Computed values

- MoSi2 (C11b), (103)[010] symmetric tilt GB, Mn on Mo site, solute coverage of one atom per 0.99 nm²: r2SCAN (remark: not checked against measurements) E_seg at the most stable segregation site, relative to a substitutional site in bulk MoSi2 (negative if bound) -0.26 eV
- a 5-atom Pd cluster on Ti(0001), lowest form found, unreacted with the surface: PBEsol (remark: the same calculation in r2SCAN+rVV10 missed its lab check; a larger cell may hold a lower, longer shape; the program warned about an electronic state; the slab's magnetism may be an artefact) energy per atom to break the cluster up completely into isolated adatoms on the surface 0.05 eV, energy cost of splitting off one atom as an isolated adatom 0.13 eV, energy per atom relative to the bulk metal -1.04 eV, E_bind per atom, free-atom reference (positive = stable) 5.49 eV, dissociation energy into adsorbed 3-atom and 2-atom clusters 0.17 eV
- amorphous Ga-Zn oxide (Ga:Zn = 5:1), O atom (bonded to 2 Ga and 2 Zn; 3.56 Å from the defect) at interstitial H (charge +1; as a hydroxyl; nearest metals Ga at 2.4 Å, Zn at 2.6 Å, Ga at 2.6 Å, Zn at 3.1 Å and Ga at 3.1 Å): r2SCAN (remark: not checked against measurements; a learned potential made the glass; includes a lasting rearrangement of the glass; without the cell's charged background, about 0.2 eV higher per unit of positive charge; with the core hole its sign may differ) initial-state oxygen 1s core-electron binding energy minus its mean value in the film without defects 0.00 eV, O 1s binding energy shift without final-state effects, relative to the same atom in the absence of the defect 0.07 eV
- NaCl-type AlN with 4.17% Sr and 4.17% Ti substitution on the cation sublattice, zero stress, one Al44Sr2Ti2N48 special quasirandom structure (SQS): HSE06 on r2SCAN+rVV10 geometries (remark: the same calculation in r2SCAN+rVV10 missed its lab check) energy above the wurtzite phase 351.4 meV per formula unit
- a 6-atom Ru cluster on β-Si3N4(10-10) with 4.5 NH2 and 4.5 NH per nm², lowest form found, unreacted with the surface: PBEsol (remark: the same calculation in r2SCAN+rVV10 missed its lab check; rests on an intact structure that is metastable against reacting with the surface; the flat form isn't level) dissociation energy into adsorbed 4-atom and 2-atom clusters 5.20 eV
- Si2Ti [Cmcm], Y replacing Si (YSi), lowest-energy inequivalent site: PBEsol on r2SCAN geometries (remark: not checked against measurements) dissolution energy of Y with elemental bulk Y and Si as reference states 2.25 eV
- Fe [Im-3m], Cl–vacancy complex, FM state, Cl 14-fold coordinated to Fe: r2SCAN on rescaled RPBE geometries (remark: not checked against measurements; the small cell strains the interstitial, raising its energy; this functional tends to overestimate metals' moments) ZPE-uncorrected E_bind(Cl_i–vacancy) with attraction taken as positive 4.25 eV, Cl–vacancy binding energy (relative to interstitial Cl, positive for attraction, including RPBE zero-point energy) 4.31 eV
- the aqueous cleavage of the Si-N bond of Si(NH2)3-N(SiH3)2 (a cluster model of silicon nitride) by H2O2 (keeping its O-O bond), 3 further explicit waters, etchant at 1 mol/L, associative path: ωB97M-V/SMD//B3LYP-D4 (remark: this method missed its lab check) G(reactant complex) − G(separated reactants) at 25 °C 16.3 kJ mol⁻¹, Gibbs free energy change at 25 °C from the separated reactants to transition state 1 (Si-O bond-forming step) 54.4 kJ mol⁻¹, ΔG(INT1, adduct) at 25 °C relative to separated reactants -3.2 kJ mol⁻¹, G(TS2) − G(separated reactants) for H transfer at 25 °C 21.6 kJ mol⁻¹, ΔG(IM2) relative to isolated reactants (adduct, T = 25 °C) 5.4 kJ mol⁻¹, ΔG(TS3) vs. separated reactants (Si–O formation, H transfer, 25 °C) 44.1 kJ mol⁻¹
- gaseous Co(CO)2(NO)(CNMe), name: dicarbonyl(methyl isocyanide)(nitrosyl)cobalt: binary-encounter-Bethe (BEB) theory on G0W0 levels//ωB97X-D3(BJ) (remark: not checked against measurements; spin-contaminated) total electron ionization cross section at 50 eV 17.7 Å², total electron ionization cross section at 70 eV 19.7 Å², total electron ionization cross section at 100 eV 20.1 Å², total electron ionization cross section at 200 eV 17.5 Å², total electron ionization cross section at 500 eV 11.2 Å², total electron ionization cross section at 1000 eV 7.04 Å²
- the reaction Al(N(CH3)2)* → Al* + N(CH3)2* on Al/Rh-terminated RhAl(110) precovered with 4.0 Cl per nm², 1.01 nm² cell: optB88-vdW//rev-vdW-DF2 (remark: the same calculation in rev-vdW-DF2 missed its lab check on clean surfaces' barriers; the layer rearranges into a higher form than its reference, and a lower one may exist; an adsorbed state may be short-lived; the barrier may be too high, as the path starts above the reactants' lowest state) reverse activation energy relative to the separately adsorbed products 0.34 eV
- a-Ga-Zn-O (cation ratio Ga:Zn = 2:1), O atom (bonded to 2 Ga and 1 Zn; 3.35 Å from the defect) at an O vacancy holding one H (charge -1; as H on metal; the missing O was bonded to 3 Ga; nearest metals Ga at 1.6 Å, Ga at 1.7 Å, Ga at 2.2 Å, Zn at 3.3 Å and Ga at 3.5 Å): LAK on r2SCAN geometries (remark: such values missed their lab check; a learned potential made the glass; metals trap two of the electrons) ¹⁷O C_Q 5.13 MHz
- 4H-CSi, vanadium replacing Si neighboring a H interstitial defect, 4H polytype, charge +1, spin 1/2, on the quasi-cubic site of Si, about C1 symmetry, nucleus: V with 1 H at 1.85 Å, 4 C at 1.89 to 2.19 Å and 3 Si at 2.55 to 2.62 Å, part of the defect and with the most spin: PBEsol on HSE06 geometries (remark: not checked against measurements) vanadium-51 quadrupolar coupling CQ -8.56 MHz
- N on Si's site near the interface of pseudomorphic Si0.75Ge0.25 on Si(001), in the Si0.75Ge0.25, 7.9 Å away from interface 1: HISS (remark: one site in one model; the same calculation in HSE06 missed its lab check) +1/0 trap level above the Si0.75Ge0.25 valence band edge 0.19 eV, 0/-1 trap level above the Si0.75Ge0.25 valence band edge 0.84 eV
- reaction Rh(CH2CHCHCH2)Cp(g) + 1/2 CH3OH(g) → Rh(s) + CpH(g) + CH2CHCHCH2(g) + 1/2 HCHO(g): CCSD(T) with measured sublimation enthalpies reaction enthalpy at 298 K 0.45 eV
- Cu [Fm-3m], ordered alloy formed by replacing 1 out of every 16 Cu atoms with P, neutral Im-3m Cu15P cell, [110] uniaxial tensile loading, all other stresses relaxed to zero: r2SCAN deformation energy ΔE at 1% strain in tension 0.5 meV atom⁻¹, deformation energy ΔE at 2.5% strain in tension 2.7 meV atom⁻¹, deformation energy ΔE at 5% strain in tension 8.9 meV atom⁻¹, deformation energy ΔE at 6.2% strain in tension 12.7 meV atom⁻¹, deformation energy ΔE at 7.5% strain in tension 16.5 meV atom⁻¹, deformation energy ΔE at 8.8% strain in tension 20.3 meV atom⁻¹
- a shorted capacitor of wurtzite Ga0.67Sc0.33N (0001) between Re(0001) electrodes, 8 cation planes thick, ordered alloy with zigzag chains of the rarer cation, hcp Re strained to fit the film, single domain: PBEsol on r2SCAN+rVV10 geometries (remark: not checked against measurements; an interface reacted) out-of-plane electric field Ez inside the film (negative if antiparallel to P) 0.7 MV/cm
- a-Ga-Zn-O (cation ratio Ga:Zn = 1:1), O atom (bonded to 1 Ga and 3 Zn; 3.50 Å from the defect) at interstitial H (charge +1; as a hydroxyl; nearest metals Ga at 2.4 Å, Zn at 2.6 Å, Ga at 2.7 Å, Zn at 2.9 Å and Ga at 3.1 Å): r2SCAN (remark: not checked against measurements; a learned potential made the glass; without the cell's charged background, about 0.2 eV higher per unit of positive charge; with the core hole its sign may differ) initial-state oxygen 1s core-electron binding energy minus its mean value in the film without defects 0.63 eV, O 1s binding energy shift without final-state effects, relative to the same atom in the absence of the defect 0.03 eV
- hydroxylated m-HfO2(-111) with terminal and bridging OH coverages of 2.3 and 2.3 nm⁻², N atom (in C12H29N3Ta; bonded to 2 C and Ta, and to Hf of the surface) of the adsorbed product of the step O-H* + Ta(NtBu)(NEt2)3 → O-Ta(NtBu)(NEt2)2* + HNEt2, adsorbed at an areal density of 0.76/nm²: r2SCAN on r2SCAN+rVV10 geometries (remark: the product may have lower forms) Bader effective charge of nitrogen in the ground state -1.29 e, QTAIM charge of N in the presence of the core hole, including the hole's charge -1.20 e, number of electrons gained by the adsorbate on core-hole formation from Bader analysis, which overestimates the charge transfer 0.22
- AlN, S replacing N neighboring Zr replacing Al (SN–ZrAl), charge -1, spin 1/2, about C1 symmetry, nucleus: Al with 3 N at 1.85 to 1.87 Å and 1 S at 2.18 Å, 3.76 Å from the atom with the most spin: PBEsol on HSE06 geometries (remark: the ground state is unsure) quadrupole coupling constant CQ(²⁷Al) 8.25 MHz, net unpaired spin inside the atomic Voronoi polyhedron 0.019 electrons
- one C atom on freestanding h-BN monolayer with a 6-atom vacancy cluster (one hexagon): r2SCAN+rVV10 (remark: not checked against measurements; roughly relaxed, and needn't be a minimum or a saddle) energy relative to the free atom held at the neck of the widest channel -1.61 eV
- tetragonal (P42/nmc) Hf0.5Zr0.5O2:Er with Er at a cation-site fraction of 6.25% and compensating V_O at an O-site fraction of 1.56%, Hf15Zr15Er2O63 SQS supercell, one configuration, matched to the polar phase's (111) plane at +2% biaxial strain, own lowest-energy orientation: PBEsol (remark: the same calculation in r2SCAN+rVV10 missed its lab check; the tetragonal cell is distorted, and is tetragonal only on average) total energy relative to the ferroelectric orthorhombic (Pca2_1) film 5.4 meV per formula unit
- monoclinic O2Zr, Ag replacing Zr (AgZr), total magnetization (μB): 0 for q = +1, 1 for q = 0: DD-r2SCAN (remark: the same atoms are lower as another defect; the spin is unsure; one charge is never the lowest (negative U); from an extrapolated curve; such values missed their lab check) E(q = +1, Req of q = 0) − E(q = +1, Req of q = +1) 4.54 eV
- one Nb_N substitutional defect at 2.1 Å depth under the TiN(100) surface: rev-vdW-DF2 (remark: this method missed its lab check on pure metals; metastable, as a structure with a displaced host atom lies over 1 eV lower) substitutional energy of Nb in place of N (Nb from bulk Nb, N to NH3 gas − 3/2 H2) 11.07 eV, segregation energy ΔE_seg referenced to a like site 4.3 Å beneath the surface (negative values favour this site) 0.27 eV
- a single Co adatom on Al(111) with Ir in a quarter of its top layer: r2SCAN+rVV10 (remark: not checked against measurements; the search for paths was incomplete; a lower site may have been missed; the adatom is metastable, as it's lower once it enters or rearranges the surface; a saddle lies slightly off the traced path; the added element's arrangement is assumed) activation energy for adatom exchange with a surface atom 0.047 eV